{"formula": "amorphous InGaZnO4 of low density (5.24 g/cm³)", "case": "Ga atom (bonded to 4 O; 3.85 Å from the defect) at an O vacancy with one H 2.3 Å away (charge +1; as H on metal; the missing O was bonded to 1 In, 1 Ga and 1 Zn; the metals nearest to the vacant site are In at 2.1 Å, Zn at 2.4 Å, Ga at 3.3 Å, In at 3.5 Å and Zn at 3.7 Å)", "xc": "r²SCAN", "remark": "not checked against measurements; a learned potential made the glass; includes a lasting rearrangement of the glass; without the cell's charged background, about 0.2 eV higher per unit of positive charge; with the core hole its sign may differ", "initial-state Ga 1s core-level binding energy shift relative to the Ga average in the defect-free film [eV]": 0.22, "initial-state Ga 1s core-level shift (CLS) from the same atom's binding energy in the pristine structure [eV]": 0.10}
{"formula": "zircon-type ZrSiO4", "case": "Al_Si-H_i complex, charge -1, spin 1/2, about C1 symmetry, nucleus: O with 1 Si at 1.61 Å and 2 Zr at 2.17 to 2.19 Å, 2.17 Å from the atom with the most spin", "xc": "HSE06", "remark": "this charge is never the stable one; the sign means little, as η is near 1", "C_Q(¹⁷O) [MHz]": -2.78, "nuclear quadrupole coupling asymmetry η": 0.92}
{"formula": "non-crystalline Ga-Zn oxide of metal composition Ga:Zn = 2:1", "case": "O atom (bonded to 2 Ga and 1 Zn; 2.64 Å from the defect) at an O vacancy (charge 0; the missing O was bonded to 2 Ga and 1 Zn; nearest metals Zn at 1.5 Å, Ga at 1.6 Å, Ga at 1.8 Å, Ga at 3.1 Å and Ga at 3.3 Å)", "xc": "HSE06 on r²SCAN geometries", "remark": "such values missed their lab check; a learned potential made the glass", "¹⁷O C_Q [MHz]": -5.89}
{"formula": "the reaction AlI2* → AlI* + I* on Al/Cu-terminated η2-CuAl(001) (axes b < c < a)", "xc": "harmonic transition-state theory on optB88-vdW//rev-vdW-DF2", "remark": "the same calculation in rev-vdW-DF2 missed its lab check on barriers", "log10 of the forward rate constant in s⁻¹ at 200 °C": 12.0, "log10 of the forward rate constant in s⁻¹ at 300 °C": 12.1, "log10 of the forward rate constant in s⁻¹ at 400 °C": 12.2, "log10 of the reverse reaction rate per site in s⁻¹ at unit coverages and 300 °C": 10.3}